Calculated properties

SnCd4Se4Te (R3m), keeping the SnGe4Se4Te lattice
functional: r²SCAN+rVV10
N(E) within ~0.2 eV of EF: 0.130 states/eV per atom

indium gallium antimonide (In3Ga5Sb8) (I-4m2)
functional: PET-OMat-S (machine-learned potential)
bulk modulus K: 40 GPa

Ca4Te3O (Pm-3m)
functional: LDA
CBM effective mass: 0.32 m₀

cesium potassium mercury oxide (CsKHgO2) (I4mm), keeping the CsRbHgO2 lattice
functional: B3LYP
calculated minimum vertical band gap: 3.768 eV